At the PBEsol ΔSCF on r2SCAN geometries level, Sr on La's site next to a vacancy of O in hexagonal La2O3 (space group P-3m1) (charge +1, on the O site with 4 La at 2.37 to 2.45 Å, atom: Sr with 6 O at 2.44 to 2.68 Å, part of the defect) (remark: such values missed their lab check, which had only other elements) shows a core-level Sr 3d binding-energy shift (relative to Sr on La's site at charge -1) of 0.20 eV.
At the HSE06 ΔSCF on r2SCAN geometries level, a strontium–vacancy defect pair (Sr_Hf–V_O) in HfZrO4 (HZO) (space group Pc) (polar orthorhombic phase, Hf and Zr in alternate (001) planes, charge -2, on the O site with 2 Hf at 2.04 to 2.13 Å and 1 Zr at 2.17 Å, atom: Sr with 7 O at 2.34 to 2.96 Å, part of the defect) (remark: such values missed their lab check, which had only other elements) shows a core-level Sr 3d binding-energy shift (relative to Sr on Hf's site at charge -2) of 0.13 eV.
According to r2SCAN ΔSCF, a strontium–copper defect pair (Sr_Hf–Cu_i) in baddeleyite-type hafnia (charge -1, atom: Sr with 7 O at 2.27 to 2.47 Å, part of the defect) (remark: such values missed their lab check, which had only other elements) has a core-level Sr 3d binding-energy shift (relative to Sr on Hf's site at charge -2) of 0.37 eV, an initial-state part of the Sr 3d shift (relative to Sr on Hf's site at charge -2) of 0.39 eV and a final-state (screening) part of the Sr 3d shift (relative to Sr on Hf's site at charge -2) of -0.02 eV.